r2SCAN gives an O atom (bonded to 1 In and 2 Ga; 3.16 Å from the defect) at interstitial H (charge +1; as a hydroxyl; nearest metals Ga at 2.4 Å, Zn at 2.5 Å, Ga at 2.8 Å, Zn at 2.9 Å and Ga at 3.1 Å) in non-crystalline In–Ga–Zn oxide with [In]:[Ga]:[Zn] = 3:2:1 (remark: not checked against measurements; a learned potential made the glass; without the cell's charged background, about 0.2 eV higher per unit of positive charge; with the core hole its sign may differ) an initial-state ΔBE(O 1s) vs. the O mean in the defect-free film of 0.15 eV and an initial-state ΔBE(O 1s) vs. the same atom without the defect of 0.26 eV.
r2SCAN gives an O atom (bonded to 1 In and 3 Ga; to 1 In and 2 Ga without the defect; 3.71 Å from the defect) at an O vacancy holding one H (charge -1; as H on metal; the missing O was bonded to 3 In and 1 Ga; nearest metals Ga at 1.9 Å, In at 2.4 Å, In at 2.6 Å, In at 2.7 Å and In at 3.1 Å) in amorphous indium gallium oxide with an atomic In:Ga ratio of 1:1 (remark: not checked against measurements; a learned potential made the glass; it may ionize in a larger cell; metals trap two of the electrons, and in HSE06 such forms are almost never as stable as charge +1; includes a lasting rearrangement of the glass; without the cell's charged background, about 0.2 eV higher per unit of positive charge; with the core hole its sign may differ) an initial-state ΔBE(O 1s) vs. the O mean in the defect-free film of -0.15 eV and an initial-state ΔBE(O 1s) vs. the same atom without the defect of 0.34 eV.
r2SCAN predicts that an O atom (bonded to 2 In and 1 Ga; 3.18 Å from the defect) at interstitial H (charge +1; as a hydroxyl; nearest metals Ga at 2.4 Å, Ga at 2.5 Å, In at 2.6 Å, Ga at 2.9 Å and In at 3.3 Å) in amorphous In-Ga oxide (In:Ga = 1:2) (remark: not checked against measurements; a learned potential made the glass; includes a lasting rearrangement of the glass; without the cell's charged background, about 0.2 eV higher per unit of positive charge; with the core hole its sign may differ) has an initial-state ΔBE(O 1s) vs. the O mean in the defect-free film of -0.34 eV and an initial-state ΔBE(O 1s) vs. the same atom without the defect of -0.18 eV.
r2SCAN gives an O atom (bonded to 2 Ga and 1 Zn; 3.00 Å from the defect) at an O vacancy (charge 0; the missing O was bonded to 2 Ga and 1 Zn; nearest metals Ga at 1.7 Å, Zn at 1.7 Å, Ga at 2.4 Å, Ga at 3.2 Å and Ga at 3.5 Å) in amorphous gallium zinc oxide with an atomic Ga:Zn ratio of 2:1 (remark: not checked against measurements; a learned potential made the glass; with the core hole its sign may differ) an initial-state ΔBE(O 1s) vs. the O mean in the defect-free film of 0.03 eV and an initial-state ΔBE(O 1s) vs. the same atom without the defect of 0.06 eV.
r2SCAN predicts that an O atom (neighbours Ga at 1.81 Å (which has 4 O), Ga at 1.86 Å (4 O); 3.0 Å from the defect) at interstitial H (charge -1; as H on metal; nearest metals In at 1.8 Å, Zn at 1.9 Å, Ga at 2.3 Å, In at 2.6 Å and In at 3.5 Å) in non-crystalline In–Ga–Zn oxide with [In]:[Ga]:[Zn] = 2:3:1 (remark: not checked against measurements; a learned potential made the glass; usually not the lowest form at this charge; includes a lasting rearrangement of the glass; without the cell's charged background, about 0.2 eV higher per unit of positive charge; with the core hole its sign may differ) has an initial-state ΔBE(O 1s) vs. the O mean in the defect-free film of -0.34 eV and an initial-state ΔBE(O 1s) vs. the same atom without the defect of -0.54 eV.
r2SCAN gives an O atom (bonded to 3 In and 1 Ga; 3.18 Å from the defect) at an O vacancy with one H 3.2 Å away (charge -1; as H on metal; the missing O was bonded to 2 In, 1 Ga and 1 Zn; the metals nearest to the vacant site are Ga at 1.5 Å, In at 1.9 Å, In at 2.1 Å, Ga at 3.7 Å and In at 3.8 Å) in amorphous In-Ga-Zn oxide (In:Ga:Zn = 4:1:1) (remark: not checked against measurements; a learned potential made the glass; it may ionize in a larger cell; metals trap two of the electrons, and in HSE06 such forms are almost never as stable as charge +1; includes a lasting rearrangement of the glass; without the cell's charged background, about 0.2 eV higher per unit of positive charge; with the core hole its sign may differ) an initial-state ΔBE(O 1s) vs. the O mean in the defect-free film of 0.60 eV and an initial-state ΔBE(O 1s) vs. the same atom without the defect of 0.26 eV.
r2SCAN gives an O atom (bonded to 4 Zn; 3.47 Å from the defect) at interstitial H (charge -1; as H on metal; nearest metals Zn at 1.6 Å, Zn at 1.7 Å, Zn at 2.8 Å, Zn at 3.1 Å and Zn at 3.2 Å) in amorphous indium zinc oxide with an atomic In:Zn ratio of 1:3 (remark: not checked against measurements; a learned potential made the glass; usually not the lowest form at this charge; includes a lasting rearrangement of the glass; without the cell's charged background, about 0.2 eV higher per unit of positive charge; with the core hole its sign may differ) an initial-state ΔBE(O 1s) vs. the O mean in the defect-free film of -0.03 eV and an initial-state ΔBE(O 1s) vs. the same atom without the defect of -0.04 eV.
r2SCAN predicts that an O atom (bonded to 1 In, 2 Ga and 1 Zn; 3.62 Å from the defect) at interstitial H (charge -1; as a hydroxyl; nearest metals Ga at 2.5 Å, Ga at 2.5 Å, Ga at 2.8 Å, In at 2.8 Å and In at 3.0 Å) in non-crystalline In–Ga–Zn oxide with [In]:[Ga]:[Zn] = 1:2:1 (remark: not checked against measurements; a learned potential made the glass; it may ionize in a larger cell; metals trap two of the electrons, and in HSE06 such forms are almost never as stable as charge +1; includes a lasting rearrangement of the glass; without the cell's charged background, about 0.2 eV higher per unit of positive charge; with the core hole its sign may differ) has an initial-state ΔBE(O 1s) vs. the O mean in the defect-free film of 0.28 eV and an initial-state ΔBE(O 1s) vs. the same atom without the defect of -0.09 eV.